reaction MoO2(acac)2* → MoO2(acac)* + acac* on Mo(110) precovered with 14.3 Zn per nm², 1.75 nm² cell, acac: acetylacetonate | harmonic transition-state theory on RPBE//rev-vdW-DF2 (remark: DFT didn't follow the whole path; may be too fast, as any rise to the separated fragments isn't counted) | log10 of the reaction probability per collision from the gas (300 °C) -17.7
dissociation of adsorbed HCOOH into HCOO* and H* on Ru(0001) bearing 1.3 hexafluoroacetylacetonate per nm², 1.59 nm² cell, hfac: hexafluoroacetylacetonate | harmonic transition-state theory on optB88-vdW//rev-vdW-DF2 (remark: the same calculation in rev-vdW-DF2 missed its lab check on clean surfaces' barriers; any barrier to entering the layer is left out) | log10 of the reaction probability per collision from the gas (300 °C, if the layer doesn't block it) 0.0